Computed values

Calculations on Ru3Sb2 in P-3m1 with MS0 yield a formation enthalpy of 0.10 eV/atom. With GGA-PBEsol, we obtain for INbO6Tl2 in R3m, #160 (remark: doubtful) an electron effective mass of 1.58 mₑ. With EAM (force field), we obtain for TiTa2Mo3 in P4/mmm (remark: without LO-TO splitting) a maximum zone-center phonon frequency (no LO-TO splitting) of 245 cm⁻¹. With GGA-PBEsol, we obtain for BaCu2Mg in R-3m, #166 (fixed BaMgAu2 cell) a DOS within ~0.2 eV of EF of 0.554 states/eV per atom and a mean Fermi velocity ⟨vF⟩ of 5.328 10⁵ m/s. Calculations on Cd2Hg2S5Zn in I-4m2, #119 (-1.5% biaxial (001) strain at constant perpendicular cell length) with PET-OMat-S (machine-learned potential) (remark: without LO-TO splitting) yield a maximum zone-center phonon frequency (no LO-TO splitting) of 290 cm⁻¹. With PET-OMat-S+D3(BJ) (machine-learned potential), we obtain for AsBaK in F-43m, #216 a polycrystalline shear modulus in the Voigt-Reuss-Hill approximation of 8.56 GPa, a Young's modulus (Voigt–Reuss–Hill average) of 22.92 GPa, an elastic stiffness coefficient c11 of 41.86 GPa, an elastic stiffness coefficient c12 of 14.68 GPa, an elastic stiffness coefficient c44 of 6.22 GPa and a Poisson's ratio νH in the Hill approximation of 0.339. Calculations on As2CaMn2 in P-3m1, #164 (biaxially strained by +1% in the (0001) plane) with HSE (remark: not the ground state) yield a magnetization M of 2.00 Bohr magnetons per atom. Calculations on HfLi2Ti in P4mm, #99 with GGA-PBEsol yield a DOS within ~0.2 eV of EF of 0.761 states/eV per atom, a mean Fermi velocity ⟨vF⟩ of 2.776 10⁵ m/s, a Drude plasma energy ħω_p averaged over directions of 3.394 eV, a ħω_p,ab of 3.384 eV, a free-carrier plasma energy in the c direction of 3.414 eV and a ⟨ρλ⟩ (orientational average) of 16.84 10⁻¹⁶ Ω m².